Simulation summary

We ran r2SCAN meta-GGA on iridium replacing silicon at the Shockley partial of 90° character in cubic Si (space group No. 227) (Burgers vector 1/6⟨112⟩, line along ⟨110⟩, glide plane (111), core structure: glide set, with the single-period reconstruction, one defect per 15.4 Å of line) (remark: this method missed its lab check) and found that its binding energy to the dislocation (positive = attractive) at a Fermi level 0.08 eV above the VBM is 0.57 eV and its binding energy to the dislocation (positive = attractive) at a Fermi level 0.59 eV above the VBM is 1.32 eV.